Simulation summary

amorphous InGaZnO4, Zn atom (bonded to 4 O; 2.98 Å from the defect) at an O vacancy (charge +2; the missing O was bonded to 2 Ga and 1 Zn; nearest metals Ga at 2.1 Å, Zn at 2.2 Å, Ga at 2.6 Å, Zn at 3.0 Å and In at 3.2 Å) / HSE06 on r²SCAN geometries (remark: such values missed their lab check; a learned potential made the glass; the sign means little, as η is near 1) / C_Q(⁶⁷Zn): -28.3 MHz